Calculated properties

The (100) surface of Ni2MgCa2 (Immm) (6.2 Å thin film) was studied in PBEsol (remark: doubtful), where its near-Fermi-level density of states (DOS, window half-width ≈ 0.2 eV) equals 0.569 states/eV per atom. Within r2SCAN, the (110) surface of In2AlAs3 (Cmc21) (12.4 Å film) is found to have an E_vac − E_VBM of 5.39 eV. Within HSE06, InNbTi2 (Fm-3m) is found to have a calculated bandgap of 0.00 eV. Within r2SCAN, Cd(Zn) in ZnPtBa (P63/mmc) (sublattice concentration 1/12) is found to have a near-Fermi-level density of states (DOS, window half-width ≈ 0.4 eV) of 0.416 states/eV per atom. Within r2SCAN, v(Cu) (q = 0) in Ga2Cu2Ni2TiHf (P-4m2) (simulation box of 32 atoms) (remark: doubtful: the result may have an error that comes from the set-up or the analysis) is found to have a mean radial shift ⟨Δr⟩ of the defect's first neighbours (negative if inward) of -0.043 Å. Ba2YPd3Sb4 (C222) was studied in MS-PBEl, where its near-Fermi-level density of states (DOS, window half-width ≈ 0.4 eV) equals 0.369 states/eV per atom. Zr(i) (q = 0) in Ti4Zr3HfN4 (Pm) (24-atom supercell, referenced to the pure elements) was studied in PET-OMat-S (machine-learned potential), where its defect formation energy equals 4.67 eV. Within PBEsol, Sn(Ga) in GaTi2 (I4/mmm) (sublattice concentration 1/9) is found to have a near-Fermi-level density of states (DOS, window half-width ≈ 0.4 eV) of 0.909 states/eV per atom. Within vdW-DF3-opt1, the (110) surface of Y5Zn (P4/mmm) (10.0 Å film) is found to have a calculated bandgap of 0.00 eV. Within HSE06, the (001) surface of Cu2Au3 (Immm) (15.0 Å thin film) (remark: doubtful: it includes the strain energy of another functional's geometry) is found to have a surface energy γ of 1.05 J/m2. Experimentally, Cu0.4Au0.6 (alloy) has a mean surface energy of 0.91 J/m² (1123 K). Ti(Ta) (site 2 of 7) in ordered Ta0.9375Nb0.0625 (Cmmm) (sublattice concentration 1/45) was studied in r2SCAN, where its lattice parameter along the a axis equals 6.639 Å, its cell parameter along the b axis equals 9.306 Å, its length of lattice vector c equals 9.350 Å, its ⟨d⟩ from the doped site to its 8 NNs equals 2.877 Å and its relative change in volume per atom equals -0.132 %. Within r2SCAN, Va(Zr) (q = 0) in Mo2V3ZrN6 (P3m1) (simulation box of 48 atoms) is found to have a mean radial shift ⟨Δr⟩ of the defect's first neighbours (negative if inward) of 0.000 Å and a maximum host-atom displacement of 0.179 Å.